DFT results

We ran PBEsol on AgCuGeS4Zn (I-4) and found that its frequency of the lowest Γ-point optical mode (negative values denote imaginary frequencies) is 57.71 cm⁻¹.
When Ag2Se4W (I-42m) is calculated with rev-vdW-DF2, the frequency of the lowest Γ-point optical mode (negative values denote imaginary frequencies) is 35.33 cm⁻¹.
We ran HSE06 on AlGaIn2Te4 (C2) and found that its frequency of the lowest Γ-point optical mode (negative values denote imaginary frequencies) is 23.93 cm⁻¹.
We ran r2SCAN on CaNSc3 (Pm-3m) and found that its frequency of the lowest Γ-point optical mode (negative values denote imaginary frequencies) is 162.4 cm⁻¹.
When Cu2GeS3 (P31m) is calculated with PET-MAD-S 1.6 (machine-learned potential), the frequency of the lowest Γ-point optical mode (negative values denote imaginary frequencies) is 59.49 cm⁻¹.
We ran MACE-MPA-0 (machine-learned potential) on K2O2Pd (Cmc21) and found that its frequency of the lowest Γ-point optical mode (negative values denote imaginary frequencies) is 20.07 cm⁻¹.
When CrGaMn2 (Fm-3m) (biaxially strained by +2.4% in the (001) plane) is calculated with r2SCAN (remark: doubtful: the run may have ended in a false, metastable or unconverged electronic or spin state), the frequency of the lowest Γ-point optical mode (negative values denote imaginary frequencies) is 157.7 cm⁻¹.
When CaLiNi2Zn2 (P-3m1) is calculated with HSE03, the frequency of the lowest Γ-point optical mode (negative values denote imaginary frequencies) is 57.54 cm⁻¹.
When Hg6S3Se2Te (R3m) is calculated with PET-OMat-S (machine-learned potential), the frequency of the lowest Γ-point optical mode (negative values denote imaginary frequencies) is 17.19 cm⁻¹.
When BaGeP (P-6m2) is calculated with PET-MAD-S 1.6 (machine-learned potential), the frequency of the lowest Γ-point optical mode (negative values denote imaginary frequencies) is -111.3 cm⁻¹.
We ran PET-OMAD-S (machine-learned potential) on H4Lu4S2SeTe (C2/m) and found that its frequency of the lowest Γ-point optical mode (negative values denote imaginary frequencies) is 47.11 cm⁻¹.
We ran r²SCAN+D3(BJ) on AtBiS (P21/m) (uniaxial strain ε = +4.5% along [100]) and found that its frequency of the lowest Γ-point optical mode (negative values denote imaginary frequencies) is 36.67 cm⁻¹.
We ran MACE-MPA-0 (machine-learned potential) on Co2CuNb3 (P-3m1) (+2% strain along [11-20], no Poisson relaxation) and found that its frequency of the lowest Γ-point optical mode (negative values denote imaginary frequencies) is 74.46 cm⁻¹.
When PdGe (P213) (at 5 GPa) is calculated with HSE12s, the frequency of the lowest Γ-point optical mode (negative values denote imaginary frequencies) is 59.76 cm⁻¹.
When FH3K2Mg (Immm) (biaxially strained by +2% in the (001) plane) is calculated with PBEsol, the frequency of the lowest Γ-point optical mode (negative values denote imaginary frequencies) is 104.3 cm⁻¹, the mean clamped-ion dielectric constant is 2.844 and the long-wavelength refractive index n_∞ averaged over polarisation directions is 1.686.
We ran PET-OMAD-S (machine-learned potential) on MoTaV2Ge2 (P4mm) and found that its frequency of the lowest Γ-point optical mode (negative values denote imaginary frequencies) is 88.54 cm⁻¹.